When the indium recoil atom in InGaAs2 (indium gallium arsenide) (CuAu-ordered zinc blende, PKA bonded to 4 As, 144-atom supercell, 0 K, recoil ≈3° off [001], 50° from the nearest bond direction, impact parameter 2.0 Å to the As atom 1.7 Å ahead) is calculated with r2SCAN molecular dynamics (remark: not checked against measurements), the energy stored in the relaxed damage (after a recoil of 18.8 eV) is 5.24 eV and the energy stored in the relaxed damage (after a recoil of 20.6 eV) is 5.24 eV. We ran r2SCAN molecular dynamics on the boron recoil atom in BN (hexagonal BN structure, atom with 3 N neighbours, 192 atoms at 0 K, lattice from r2SCAN+rVV10, recoil direction [0.37 -1 0.63 0.62] (58° from a bond), passing 0.6 Å from the N atom 4.1 Å along the path) (remark: not checked against measurements; run without spin, though a magnetic state lies lower) and found that its energy stored in the relaxed damage (after a recoil of 39.1 eV) is 15.92 eV.